formula, symmetry, system, functional, atomic volume [Å3/atom]
Li4 Nb1 O6 Sb1, #5, -, PBE, 10.9
In1 N8 Sc1 Y6, #166, -3% biaxial strain in the (10-10) plane, PBEsol, 13.1
Mo3 S8 Ta1, #187, -, PBE+D3(BJ), 17.6
Ca2 O6 Ti1 Zr1, #225, -, PBEsol, 12.5